With DFT-r2SCAN, we obtain for Cl substituting for Rh at the Σ3 (112)[11̄0] symmetric tilt grain boundary in RhAl with the CsCl structure (Rh substitutional site, 0.8 Å off the boundary plane, 1 solute/0.87 nm²) (remark: not checked against measurements) an energy change on moving the solute from a substitutional site in bulk RhAl to the segregation site of -1.69 eV.